Simulation summary

With PET-OMat-S (machine-learned potential), we obtain for orthorhombic Nb3B4 (Immm) a minimum optical phonon frequency ω_min at the Γ point (imaginary modes negative) of 189.1 cm-1.